Calculated properties

ωB97X-D3(BJ) gives gaseous W(CH3O)F5 a dipole moment μ of 4.65 D.
rev-vdW-DF2 predicts that gaseous Ga2(dmae)2(Me)4 (from the crystal with space group Pna21, hypothetical packing copied from the In analogue) has a dipole moment μ of 0.47 D, a smallest harmonic vibrational wavenumber ν̃_min of 18 cm^-1, an average Ga-O bond distance of 2.022 angstrom, an average Ga-C bond distance of 1.980 angstrom and an average Ga-N bond distance of 2.523 angstrom.
scalar-relativistic r2SCAN gives an isolated pair of neutral Co and Hf atoms (lowest electronic state found, positive if the Hf end is positive) an electric dipole moment μ(r = 1.3 Å) of 0.59 D, an electric dipole moment μ(r = 1.4 Å) of 0.75 D, an electric dipole moment μ(r = 1.5 Å) of 0.98 D, an electric dipole moment μ(r = 1.6 Å) of 1.23 D, an electric dipole moment μ(r = 1.8 Å) of 1.62 D and an electric dipole moment μ(r = 2 Å) of 1.77 D.
scalar-relativistic r2SCAN gives the Si–W pair (neutral atoms, isolated) (for the lowest state found, signed by the polarity of the tungsten end) an electric dipole moment μ(r = 1.2 Å) of 1.82 D, an electric dipole moment μ(r = 1.3 Å) of -1.14 D, an electric dipole moment μ(r = 1.4 Å) of -0.28 D, an electric dipole moment μ(r = 1.5 Å) of 0.35 D, an electric dipole moment μ(r = 1.6 Å) of 0.82 D and an electric dipole moment μ(r = 1.8 Å) of 1.50 D.
scalar-relativistic r2SCAN predicts that the F–Rh pair (neutral atoms, isolated) (for the lowest state found, signed by the polarity of the rhodium end) has an electric dipole moment μ(r = 0.5 Å) of -2.00 D, an electric dipole moment μ(r = 0.6 Å) of -1.34 D, an electric dipole moment μ(r = 0.7 Å) of -2.04 D, an electric dipole moment μ(r = 0.8 Å) of -2.94 D, an electric dipole moment μ(r = 0.9 Å) of -3.58 D and an electric dipole moment μ(r = 1 Å) of -3.46 D.
PBE0-D3(BJ) gives gaseous Ag(OEt) an electric dipole moment of 3.96 D, an E_HOMO of -6.21 eV, a calculated H-L gap of 3.50 eV, a zero-point vibrational correction of 179.8 kJ mol⁻¹, a standard molar entropy S°_m(298 K) of 328 J/(mol K) and a harmonic wavenumber of the most intense infrared absorption of 2933 cm^-1.
PBE0-D3(BJ) gives gaseous Ti(OMe)3(OSiMe3) an electric dipole moment of 1.48 D, an E_HOMO of -7.64 eV, a calculated H-L gap of 6.98 eV, a zero-point vibrational correction of 630.6 kJ mol⁻¹, a standard molar entropy S°_m(298 K) of 646 J/(mol K) and a harmonic wavenumber of the most intense infrared absorption of 979 cm^-1.
PBE0-D3(BJ) predicts that gaseous PbMe4 has an electric dipole moment of 0.00 D, an E_HOMO of -7.32 eV, a calculated H-L gap of 6.85 eV, a zero-point vibrational correction of 374.9 kJ mol⁻¹, a standard molar entropy S°_m(298 K) of 417 J/(mol K) and a harmonic wavenumber of the most intense infrared absorption of 774 cm^-1.